Crystal  Case  Method  Remark  Result
SiH2Cl* → SiHCl* + H* on Ni/Si-terminated NiSi(111)  -  optB88-vdW//rev-vdW-DF2  the same calculation in rev-vdW-DF2 missed its lab check  intrinsic activation energy of the surface step, from the adsorbed reactant 0.60 eV
gaseous SbH2(NHMe)  name: dihydrido(methylamido)antimony  CCSD(T)//ωB97X-D3(BJ)  not checked against measurements; the ion is at best metastable  adiabatic EA -0.32 eV; first VDE of the corresponding monoanion 0.64 eV